SrPdH6 (No. 166) by DD-r2SCANH -> theoretical energy band gap 3.38 eV
AgZnVO4 (I-4), +1.6% biaxial strain in the (100) plane, other dimensions held by DFT (r2SCAN) -> theoretical energy band gap 2.56 eV
cotunnite HfO2 (Pnma), -2.4% biaxial strain in the (001) plane by RS-DDH -> theoretical energy band gap 5.08 eV [experimental value: unstrained HfO2 (monoclinic, P21/c): band gap 5.7 eV]
Cu2In4SbAsTe4 (No. 21) by PBEsol+D3 -> theoretical energy band gap 0.00 eV
SnMoS4 (No. 8) by optPBE-vdW -> theoretical energy band gap 0.00 eV
TaSi (No. 63) by HISS -> theoretical energy band gap 0.00 eV
Rb2AuCuSe2 (No. 12), -1% uniaxial strain along [001] by DFT (r2SCAN) -> theoretical energy band gap 1.65 eV
Sc3TiBi2P2 (P3m1) by hybrid DFT (HSE06) -> theoretical energy band gap 0.00 eV
Ba3FeBi2O9 (No. 164), +4.5% shear strain between [11-20] and [1-100] by DFT (r2SCAN) -> theoretical energy band gap 0.00 eV
ZrAl3-type Pd3In, +1% uniaxial strain along [001] by DFT-PBEsol -> theoretical energy band gap 0.00 eV
Sc2IrCu (Fm-3m) by DFT (LDA) -> theoretical energy band gap 0.00 eV
KZnSO4F (No. 15) by PBEsol+D3 -> theoretical energy band gap 4.26 eV
AgCuHgSnS4 (I-4) by hybrid DFT (HSE06) -> theoretical energy band gap 0.83 eV
Rb2LiScF6 (No. 225) by evGW0@PBEsol -> theoretical energy band gap 11.51 eV
Ga4AlP2BiSb2 (Cm) by MS-B86bl -> theoretical energy band gap 0.16 eV
Pb4CdS3Se2 (No. 107) by vdW-DF3-opt1 (remark: doubtful: the gap is so narrow that the bands may be crossed or inverted) -> theoretical energy band gap 0.08 eV
ZnO (No. 156) by hybrid DFT (HSE06) -> theoretical energy band gap 2.42 eV [experimental value: ZnO (P63mc): band gap 3.34 eV]
TaIr2Ni (No. 123) by hybrid DFT (HSE06) -> theoretical energy band gap 0.00 eV
Mg2CdHgTe4 (No. 6) by hybrid DFT (HSE06) -> theoretical energy band gap 1.50 eV
AgNiIn3 (No. 156) by TM -> theoretical energy band gap 0.00 eV
AgVGe (No. 129), on the lattice of MgVGe by DFT (r2SCAN) -> theoretical energy band gap 0.00 eV
AuAsO2 (No. 11), -1.6% biaxial strain in the (001) plane by DFT-PBEsol -> theoretical energy band gap 1.36 eV
MgNbVO2F8 (No. 8) by HSE06+D3(BJ) -> theoretical energy band gap 4.79 eV
B2 NiMn (No. 221), +1.5% uniaxial strain along [001] by PBEsol+DMFT -> theoretical energy band gap 0.00 eV [experimental value: unstrained NiMn (L1_0, P4/mmm): band gap 0 eV (a metal, no gap)]